First-principles data

Na₂CuAs (#63) was studied in AFQMC on cohesion (with the RPA's size correction), where its E_coh (AFQMC) equals 2.669 eV per atom and its proportion of the cohesion energy arising from correlation effects equals 54 %. Within AFQMC on cohesion (with the RPA's size correction), cubic magnesium silicide is found to have an E_coh (AFQMC) of 2.83 eV per atom and a proportion of the cohesion energy arising from correlation effects of 42 %. Within AFQMC on cohesion (with the RPA's size correction), AlSiCN (#26) is found to have an E_coh (AFQMC) of 6.04 eV per atom and a proportion of the cohesion energy arising from correlation effects of 33 %. Within AFQMC on cohesion (with the RPA's size correction), Ba2ZnTeO6 (Fm-3m) is found to have an E_coh (AFQMC) of 4.66 eV per atom and a proportion of the cohesion energy arising from correlation effects of 46.1 %.